DFT results

compound  symmetry  case  functional  remark  highest stable charge [e]  lowest stable charge [e]
bixbyite In₂O₃  Ia3̄, #206  interstitial Pt  HSE06  a further charge may be stable; a lower state may be missing; this method missed its lab check  4  0.00